otherwise H-passivated Si(001)-(2×1) surface, band of the rock of SiH3 bonded to Ge (2 modes per cell) at the reacting site after the step SiH3Cl(g) → SiH3* + Cl* (at the two atoms of one dimer (bare Ge and bare Ge)), lateral cell size 2.4 nm² | rev-vdW-DF2 (remark: not checked against measurements; the product may have lower forms) | absolute IR intensity A per cell (E-field perpendicular to the surface) 1.0 km/mol
gas-phase ion-pair formation e⁻ + HiPr-amd → CH3CHNHC(CH3)NCH(CH3)2⁺ + CH3⁻ + e⁻, parent molecule: N,N'-diisopropylacetamidine | B2GP-PLYP-D3(BJ)//ωB97X-D3(BJ) (remark: not checked against measurements) | thermochemical onset at 0 K 8.90 eV
wurtzite AlN [P63mc], Na on Al's site, in its lowest form at each charge | HSE (remark: not checked against measurements) | transition level ε(0/−1) measured from the VBM 1.37 eV | pressure coefficient of the (0/-1) charge transition level with respect to the valence band edge 1 meV/GPa | pressure coefficient of the (0/-1) transition level relative to the conduction band, as depth below the CBM 43 meV/GPa
SiF3* dissociation to SiF2* + F* at the (111) surface of iridium | optB88-vdW//rev-vdW-DF2 (remark: the same calculation in rev-vdW-DF2 missed its lab check) | barrier height from the adsorbed reactant to the transition state 1.61 eV